Computed values

0.5 ML O(3-fold hollow)/Mo(110)-(2×1), surface Mo atom (bonded to 2 O and 10 Mo, and to O and C of the adsorbate; 1.0 Å below the adsorbate-free surface's top heavy atom) beside intact adsorbed W(CO)6, surface concentration Γ = 0.89 nm⁻² by RPBE ΔSCF on r2SCAN+rVV10 geometries (remark: its lab check passed, but had no case like this; at best metastable, as a reacted form is lower) => Mo 3d5/2 BE (vs. E$_{F}$, one-point calibration to experiment) 228.34 eV, Mo 3d5/2 CLS relative to the substrate component 0.45 eV